DFT results

When a Ga atom (bonded to 4 O at 1.82 to 2.02 Å) in low-density a-InGaZnO4 model with ρ = 4.75 g·cm⁻³ (quenched structure 2, no defects) is calculated with HSE06 on r2SCAN geometries (remark: such values missed their lab check; a learned potential made the glass), the quadrupole coupling C_Q of ⁷¹Ga is 28.6 MHz.